Relaxed structures from a DFT study of N on O's site near the interface of amorphous HfO2 on amorphous InGa3Zn2O8

They can include metastable forms and reference structures, such as a clean host or a free molecule. Learned potentials proposed many of the starting structures, and made any amorphous part.

A periodic cell (Ga60Hf80In20NO319Zn40, charge +1), relaxed in HSE06:
520
Lattice="11 11 0 -11 11 0 0 0 25.96" pbc="T T T"
O 6.278 8.374 0.034
Ga 0.852 4.851 0.132
Ga 0.833 15.933 0.155
O 0.608 1.36 0.419
O 0.607 12.44 0.481
Ga -9.222 9.411 0.568
Ga 1.801 9.374 0.57
O 4.324 10.928 0.644
O 4.537 5.747 0.726
O -6.624 11.021 0.66
O 4.478 16.785 0.739
O 0.519 19.094 0.816
O -0.709 5.865 0.901
O 0.438 8.147 0.871
O 3.423 8.444 0.893
O -7.585 8.499 0.912
Zn 4.8 12.839 0.922
Zn -6.229 12.931 0.998
O -0.762 16.896 0.962
In -1.242 2.434 1.095
In -1.286 13.423 1.085
O -3.269 9.975 1.276
O 7.711 9.966 1.308
O 1.836 5.518 1.607
O 1.804 16.608 1.627
O -3.831 5.857 1.678
Zn -3.919 8.003 1.728
Zn -3.715 11.838 1.714
Zn 7.287 11.853 1.721
O -3.771 16.856 1.723
Zn 7.096 7.944 1.806
In -1.201 9.796 1.825
In 9.732 9.859 1.936
O -10.064 10.391 1.955
O 1.065 10.389 1.96
Zn 5.675 15.589 1.97
Ga 4.505 9.748 2.099
Ga -6.476 9.809 2.082
O 3.191 12.959 2.088
O 6.215 13.637 2.063
Zn -5.274 15.587 2.078
Ga 0.545 6.779 2.234
Ga -9.627 12.319 2.178
Ga 1.422 12.295 2.197
O -7.865 13.033 2.176
O -4.779 13.624 2.168
O -2.009 7.766 2.333
Zn 2.66 14.841 2.262
Ga 0.458 17.829 2.285
O 0.576 3.049 2.398
In 3.486 6.738 2.43
In 3.438 17.821 2.42
O -1.941 18.834 2.409
O -2.037 3.799 2.476
Ga -2.089 5.684 2.49
O -1.628 11.847 2.486
O -2.103 14.671 2.539
O 9.246 11.926 2.582
O 0.826 14.119 2.599
Ga -2.066 16.542 2.571
Zn 2.595 3.858 2.672
O -5.728 8.131 2.774
O 5.209 8.049 2.873
O 5.789 11.05 2.963
O -5.205 11.062 3.04
O 1.767 7.839 3.118
O 4.117 15.749 3.234
O 1.663 18.889 3.207
O 4.232 4.884 3.361
O -7.702 10.215 3.398
Zn 7.548 14.035 3.445
O -0.376 5.828 3.521
O 3.356 10.165 3.478
O -0.364 16.748 3.562
Ga 1.53 9.633 3.731
Ga -9.546 9.734 3.715
Zn -6.934 12.034 3.685
Zn 4.054 12.013 3.678
Zn -3.456 13.877 3.657
Ga 0.126 4.082 3.888
O -0.687 9.606 3.961
O 1.178 11.715 4.103
O -9.893 11.784 4.096
Ga 0.364 15.134 4.086
O -0.751 20.675 4.09
O -2.755 6.012 4.291
O -2.793 17.018 4.308
O 1.88 4.268 4.535
In -1.916 7.925 4.495
Ga 6.689 10.6 4.479
Ga -4.231 10.659 4.527
In -0.908 11.765 4.519
Ga -5.458 7.86 4.611
In 9.997 11.828 4.639
O 3.677 17.869 4.622
In -2.015 18.958 4.551
Ga 5.388 7.796 4.741
O 7.016 8.828 4.724
O -3.847 8.893 4.659
O 3.485 6.844 4.897
O -2.953 11.965 5
O 6.671 14.54 4.99
Ga 3.68 15.969 5.039
O -0.793 3.007 5.075
O -0.64 13.929 5.076
Ga 3.454 4.991 5.158
O 3.625 13.091 5.161
O -4.315 14.548 5.198
O 1.85 15.636 5.16
O 8.004 11.638 5.264
O -7.265 12.933 5.29
O -9.335 9.382 5.546
Ga -3.707 5.134 5.559
O -5.006 6.422 5.625
O 1.6 9.235 5.577
Ga -3.714 16.198 5.633
O 5.929 6.402 5.78
Ga 2.826 19.029 5.768
O 5.584 11.205 5.853
In -9.061 12.232 6.022
In 1.919 12.278 5.999
Zn 5.237 13.68 6.032
Ga 2.712 7.937 6.141
O -5.071 11.202 6.073
O -6.395 8.682 6.188
Zn -5.895 13.877 6.222
O 4.503 8.623 6.376
O -1.303 7.899 6.48
O -1.226 18.814 6.464
O -0.14 0.364 6.643
O -0.234 11.289 6.579
Zn 0.003 20.316 6.58
Zn 0.015 9.291 6.684
O 4.383 15.407 6.662
Ga -0.449 3.443 6.835
O 4.063 4.484 6.837
Ga -3.512 12.11 6.841
Ga -0.581 14.259 6.88
Ga 7.134 11.607 7
Ga -6.259 10.306 7.101
Ga 4.578 10.305 7.114
Zn 1.61 16.186 7.058
O 1.215 2.755 7.244
O 2.177 18.129 7.207
O -3.046 5.146 7.296
O -0.432 5.206 7.292
Zn -5.184 7.238 7.304
O -0.282 16.012 7.277
O -2.886 16.18 7.309
O -7.943 10.976 7.404
O 2.918 11.031 7.401
O 1.092 13.596 7.353
Zn 5.657 7.256 7.455
Ga -1.855 6.578 7.644
O 6.404 13.207 7.56
Ga -1.48 17.4 7.602
O 1.97 7.42 7.729
O -1.939 13.248 7.653
O -4.687 13.278 7.677
O -1.644 2.44 7.822
O -2.733 10.721 7.871
O 8.396 10.63 7.971
O -3.555 7.594 8.313
O 5.918 10.54 8.35
Ga -1.068 11.505 8.272
Ga 9.896 11.699 8.251
Zn 0.905 5.884 8.377
O 7.275 7.65 8.412
O 0.427 20.564 8.517
Ga 4.407 15.372 8.558
In -3.249 3.473 8.683
O -6.264 6.594 8.728
O 0.31 9.832 8.718
O -5.311 10.059 8.66
In -3.321 14.633 8.735
Ga 4.197 4.693 8.762
Ga -8.885 10.264 8.832
O 2.627 15.991 8.802
Ga 2.987 18.106 8.84
O 4.474 6.656 8.883
Ga -3.555 9.355 8.891
Ga 2.114 10.4 8.948
Zn 1.745 2.622 9.02
Ga 7.436 9.365 9.084
Zn 1.874 13.611 9.075
O 3.87 13.675 9.206
O -7.246 13.904 9.248
O -0.849 6.902 9.299
Zn 5.449 12.454 9.278
Zn -5.575 12.705 9.348
O -0.837 17.897 9.335
Ga 2.84 7.417 9.434
O 3.469 9.238 9.417
O -7.736 8.961 9.479
O 6.052 15.496 9.546
O -5.005 15.682 9.48
O 2.336 5.451 9.655
O -9.125 11.721 9.892
Ga -0.399 19.646 9.892
Ga -0.342 8.69 10.099
O 1.882 11.807 10.083
O 9.925 11.836 10.123
O -1.081 11.907 10.087
O 7.204 12.886 10.124
In -4.724 6.526 10.197
In 6.345 6.693 10.18
O -2.185 9.3 10.231
O -3.838 13.087 10.234
O 0.718 14.642 10.347
O 8.93 9.271 10.361
O -2.184 15.284 10.437
O 1.981 17.825 10.36
O -2.206 4.109 10.534
Ga -6.273 9.771 10.456
O 1.386 7.908 10.598
O 6.312 8.916 10.572
Ga 1.891 15.995 10.598
Ga -1.531 5.829 10.73
O -4.76 8.72 10.733
O -6.309 11.57 10.721
O 1.041 3.093 10.757
Ga 4.708 9.798 10.78
Ga -1.495 16.93 10.8
O 4.757 11.595 10.859
Ga 8.331 11.797 11.117
Ga -2.631 11.986 11.096
O -2.95 6.808 11.245
Zn -10.492 11.211 11.171
In -7.816 12.896 11.231
O 0.83 20.196 11.204
Zn 0.391 11.362 11.313
Ga 1.774 4.751 11.398
O -2.932 17.851 11.402
In 3.22 12.836 11.492
Zn 7.1 14.365 11.562
Ga 2.314 19.127 11.637
O -0.057 5.351 11.685
Zn -3.542 14.522 11.67
O 3.097 15.029 11.687
O -6.065 6.547 11.816
O 5.024 6.499 11.768
Ga -3.169 8.77 11.759
O 3.39 3.879 11.851
O -0.034 9.557 11.864
In -0.797 3.069 12.057
Ga 8.213 8.666 12.106
In -0.386 14.281 12.098
O -0.211 16.603 12.099
O -7.196 9.133 12.155
O 4.044 9.037 12.273
O -3.412 10.786 12.294
O 7.816 10.575 12.408
O -2.194 13.213 12.443
Ga 4.679 4.926 12.508
Ga 1.223 8.028 12.476
O 1.007 12.734 12.531
Ga 4.384 15.991 12.535
O 8.262 13.056 12.557
O -0.166 0.993 12.8
O 2.043 6.257 12.861
O -8.361 11.854 12.934
O -4.814 14.963 12.944
O 5.89 14.99 12.866
O 2.184 17.765 12.921
Zn 5.424 7.911 13.049
Zn -5.49 7.921 13.073
O -1.045 19.394 13.112
O 1.019 3.594 13.337
O 3.349 11.848 13.283
O -0.451 7.496 13.386
O -3.549 8.168 13.454
O 7.199 8.173 13.583
O -1.461 4.295 13.739
Zn -7.846 10.121 13.707
Hf 0.147 17.827 13.731
Zn -0.75 21.216 13.656
Hf 0.15 5.558 13.835
Zn -0.924 9.388 13.773
Zn 3.655 9.942 13.858
Hf 1.336 1.813 14.135
O 2.022 8.547 14.11
Hf -3.696 11.714 14.183
Hf 7.342 11.785 14.161
O -0.291 14.593 14.22
O 4.317 5.264 14.368
Hf 1.713 12.192 14.442
O 4.158 16.279 14.406
O 1.605 19.556 14.461
Zn -3.007 17.82 14.595
Zn -2.706 6.823 14.66
O 0.327 10.564 14.717
Hf 3.048 6.905 14.784
O -2.204 10.6 14.811
O -5.451 12.968 14.753
O 5.729 13.069 14.796
O -1.321 16.902 14.754
Hf 3.055 18.008 14.803
O -6.209 8.07 14.863
O 4.721 8.059 14.953
O 8.76 10.636 14.959
Hf -5.29 14.965 15.016
Hf 5.685 15.058 15
N 0.138 13.519 15.054
O 5.894 10.611 15.225
O -10.521 10.967 15.164
O -2.635 13.18 15.223
O 1.331 16.939 15.237
O -5 10.588 15.26
O -3.669 5.109 15.383
O 1.556 5.607 15.383
O 8.349 13.123 15.373
O -3.663 16.019 15.363
O -8.223 13.3 15.52
O 3.014 13.453 15.51
O -0.005 2.408 15.615
O -0.988 5.911 15.595
O -7.851 10.489 15.581
O 3.025 10.669 15.564
Hf -1.742 15.07 15.673
Hf -1.771 3.965 15.792
Hf -1.04 11.913 15.937
Hf 4.525 12.021 16.101
Hf -6.533 11.913 16.156
Hf 9.818 11.856 16.174
O -3.208 7.745 16.295
Hf 1.291 20.491 16.322
Hf -4.916 8.861 16.446
Hf 6.055 8.853 16.436
Hf 1.295 9.623 16.357
O -3.306 18.58 16.4
O 1.024 11.934 16.507
O 2.491 7.719 16.642
O -0.153 8.094 16.737
O 2.592 18.621 16.739
O -0.19 18.922 16.668
O -0.02 15.263 16.939
Hf 1.638 13.848 17.042
O -5.531 15.03 16.996
O 5.427 15.03 17.002
O -0.074 4.127 17.148
Hf 0.629 6.234 17.104
Hf 1.745 3.026 17.155
Hf 0.896 17.221 17.197
O -0.846 10.389 17.442
O -5.628 7.217 17.529
O 5.318 7.22 17.529
O 10.301 10.309 17.479
O -2.606 4.301 17.627
O -5.103 12.245 17.573
O 5.84 12.261 17.605
O -2.483 15.46 17.55
O -1.44 12.95 17.718
Hf -4.152 16.743 17.744
Hf -4.176 5.671 17.791
Hf -1.939 8.515 17.782
O -3.561 9.751 17.829
O 7.497 9.78 17.773
Hf -1.936 19.448 17.754
O -1.588 1.765 17.948
O 4.91 9.746 17.908
O -6.112 9.779 17.88
O -7.525 12.947 17.892
O 3.364 12.902 17.919
O 2.158 4.845 18.017
O -8.822 9.998 18.007
O 2.143 10.002 18.073
O 2.156 15.8 18.08
O 1.012 1.694 18.431
Hf -7.363 8.149 18.484
Hf 3.559 8.141 18.451
O -2.823 6.856 18.747
O 0.891 13.011 18.838
Hf -5.722 13.91 18.752
Hf 5.192 13.902 18.779
O -2.814 17.909 18.802
Hf -1.02 3.627 18.936
O -0.301 5.758 18.936
Hf -0.942 14.75 18.855
O -0.258 16.808 18.911
O 1.571 7.51 19.025
O 1.621 18.516 19.04
Hf -0.906 11.567 19.131
Hf -4.584 11.011 19.189
Hf 6.343 10.975 19.183
Hf 10.045 11.335 19.278
Hf -8.314 11.517 19.319
O -4.972 15.875 19.345
Hf 2.611 11.567 19.377
O 6.035 15.81 19.403
O -0.889 19.523 19.523
O -0.924 8.417 19.559
O 3.759 6.507 19.689
O -4.088 13.15 19.741
O 3.806 17.508 19.713
O 6.828 13.134 19.779
Hf 1.735 5.625 19.935
O -2.598 10.841 20.035
O -6.361 11.958 19.963
O 4.564 11.965 19.994
Hf 1.754 16.627 19.993
O -7.717 9.462 20.14
O 3.25 9.455 20.145
O 8.287 10.801 20.086
O -10.218 10.84 20.229
O 0.692 10.836 20.173
O -2.211 15.581 20.164
O 0.695 3.85 20.272
O -2.199 4.505 20.278
O -1.111 2.016 20.438
O -1.272 13.177 20.432
O -6.784 14.467 20.405
Hf -1.572 6.5 20.464
Hf 0.896 8.803 20.53
O 4.159 14.482 20.451
O 0.592 15.033 20.473
Hf -1.556 17.515 20.47
Hf 0.947 19.809 20.542
O -4.839 9.79 20.88
O 6.094 9.773 20.903
Hf 4.741 5.355 21.122
O -8.605 12.631 21.096
O 2.306 12.642 21.194
Hf 4.711 16.374 21.186
O 0.375 6.786 21.292
O -2.946 7.713 21.339
Hf -3.333 14.254 21.257
Hf 7.497 14.288 21.291
O 0.389 17.861 21.299
O -2.936 18.714 21.36
Hf 0.571 2.238 21.506
Hf 0.473 13.321 21.515
O 2.632 5.569 21.743
Hf -2.882 9.669 21.753
Hf 8.02 9.652 21.804
O 2.642 16.637 21.792
Hf -6.597 9.1 21.877
Hf 4.341 9.062 21.873
O -0.712 9.45 21.937
O -4.355 15.92 21.919
O -0.789 20.522 21.907
O -4.407 4.952 21.983
O -5.722 7.22 22.026
O 5.276 7.194 22.007
Hf -6.754 13.043 21.973
Hf 4.161 13.04 22.021
O 2.253 8.443 22.138
O 2.274 19.495 22.157
O -1.883 16.685 22.438
O -1.912 5.726 22.507
O -6.721 11.009 22.528
O 4.208 10.988 22.539
O -4.738 13.168 22.469
O 6.176 13.174 22.523
O -2.34 2.794 22.879
O -2.28 13.825 22.941
O -6.733 14.985 22.872
O 4.2 14.996 22.907
Hf -3.797 17.669 22.931
Hf -3.792 6.737 22.958
O 0.481 3.427 23.097
Hf 1.629 6.768 23.064
Hf 1.626 17.838 23.095
O 0.419 0.919 23.234
O 0.466 14.468 23.169
O 0.398 11.964 23.261
O -3.878 8.792 23.413
O -2.317 10.765 23.447
O 7.118 8.725 23.48
O 8.599 10.778 23.48
Hf -0.328 10.158 23.738
Hf -0.424 21.178 23.719
Hf -1.315 4.318 23.792
Hf -1.347 15.4 23.872
O 0.378 8.225 24.002
O 4.231 8.938 24.029
O -6.763 8.964 24.02
O -7.824 12.741 23.998
O 0.314 19.271 23.977
O 3.148 12.745 24.059
O 3.097 6.353 24.407
Hf -3.894 13.233 24.392
Hf 7.099 13.229 24.407
O 3.079 17.39 24.426
O 0.274 5.789 24.462
O -5.239 5.995 24.478
O 5.786 5.972 24.456
O 0.287 16.844 24.5
Hf -7.04 10.91 24.565
Hf 3.902 10.875 24.565
Hf 1.278 2.146 24.676
Hf 4.134 4.484 24.749
O -4.892 11.349 24.667
O 6.069 11.348 24.709
Hf 1.248 13.201 24.695
O -2.527 17.617 24.695
O -2.599 6.795 24.752
Hf 4.126 15.52 24.775
O -2.969 3.998 24.963
O -9.03 10.407 25.025
O 1.894 10.364 24.997
O -2.989 14.975 25.024
Hf 7.456 9.939 25.146
Hf -3.491 9.963 25.099
O 2.315 3.82 25.434
Hf -0.812 7.374 25.375
Hf -6.393 7.503 25.358
Hf 4.619 7.461 25.351
O -5.582 14.021 25.396
O 5.42 14.051 25.388
Hf -0.835 18.413 25.399
O -0.334 3.488 25.493
O -1.391 9.451 25.468
O 2.323 14.854 25.546
O -1.453 20.427 25.477
O -0.343 14.552 25.565
Zn -3.753 5.541 25.767
Zn -3.783 16.533 25.807
O -4.742 8.443 25.926
O -2.791 12.341 25.89
O 8.215 12.36 25.908
